SrCaCo(PO4)2 in P-1; r2SCAN+U; largest atomic moment: 2.58 μB; magnetisation: 0.00 T; lead of parallel spins over the best other order: -2 meV per magnetic atom